DFT results

1. Fe2NiPd (P4/mmm): r2SCAN K_0 184 GPa
2. monoclinic O14Si4SrTa2 (Pc): r2SCAN K_0 97 GPa
3. tetragonal ordered Hf0.5Zr0.5O2 (P-4m2): r2SCAN K_0 195 GPa
4. Cu2HfTe3 (C2/m): r2SCAN+rVV10 K_0 51 GPa
5. orthorhombic O8Os3 (Cmmm): r2SCAN K_0 249 GPa
6. Hg3CdTe4 (P-43m): r2SCAN+rVV10 K_0 43 GPa
7. tetragonal BCsS4Si (I-4): r2SCAN K_0 15 GPa
8. tetragonal Be2GaLiTe4 (I-42m): r2SCAN K_0 45 GPa
9. monoclinic Cu3S2Tl (P21/c): r2SCAN K_0 48 GPa
10. cubic TiO2 (titanium dioxide) (Pn-3m): r2SCAN+rVV10 K_0 200 GPa; vs measured: TiO2 (phase not stated): bulk modulus = 215 GPa
11. trigonal ordered Rb1.5K0.5BaCu (P3m1): r2SCAN K_0 7 GPa
12. tetragonal MgRuSn4 (I4/mcm): r2SCAN K_0 85 GPa